L10 NiFe (P4/mmm, no. 123), +3% uniaxial strain along [001], other dimensions held by MACE-MPA-0 (machine-learned potential) => softest optical mode frequency at q = 0 (negative if unstable) 152.8 cm-1
CoAl2 (P-3m1), at 4 GPa by MACE-MPA-0 (machine-learned potential) => softest optical mode frequency at q = 0 (negative if unstable) 172.3 cm-1
hexagonal Ta2WCN2 (P-6m2, no. 187) by PET-OMat-S (machine-learned potential) => softest optical mode frequency at q = 0 (negative if unstable) 106.7 cm-1
rhombohedral Zr3N (R-3c, no. 167) by PBEsol => softest optical mode frequency at q = 0 (negative if unstable) 108.1 cm-1
orthorhombic Na4Co4PAs3 (Pmm2, no. 25) by PET-OMat-S (machine-learned potential) => softest optical mode frequency at q = 0 (negative if unstable) 85.76 cm-1
cubic MgFeTi4O8 (F-43m, no. 216) by MACE-MPA-0 (machine-learned potential) => softest optical mode frequency at q = 0 (negative if unstable) 110.6 cm-1
tetragonal ordered Hf0.5Ti0.5O2 (I-4m2, no. 119), +2.4% biaxial strain in the (001) plane by PBEsol => softest optical mode frequency at q = 0 (negative if unstable) -197.4 cm-1
tetragonal CoPt2Ni9 (P4/mmm, no. 123) by EAM (force field) => softest optical mode frequency at q = 0 (negative if unstable) 79.19 cm-1
NaInO2 (R-3m) by MACE-MPA-0 (machine-learned potential) => softest optical mode frequency at q = 0 (negative if unstable) 135.5 cm-1
SnSiO4 (F-43m) by SevenNet-l3i5 (machine-learned potential) => softest optical mode frequency at q = 0 (negative if unstable) -116.1 cm-1
antiperovskite Ca3PbO (Pm-3m, no. 221), +2% uniaxial strain along [110], other dimensions held by MACE-MPA-0 (machine-learned potential) => softest optical mode frequency at q = 0 (negative if unstable) 78.76 cm-1
tetragonal ordered In0.75Al0.25S (I-42m, no. 121) by PET-OMat-S (machine-learned potential) => softest optical mode frequency at q = 0 (negative if unstable) -47.17 cm-1